compound	system	functional	remark	electron affinity χ [eV]
TiSTe	freestanding sheet	HSE	doubtful	4.72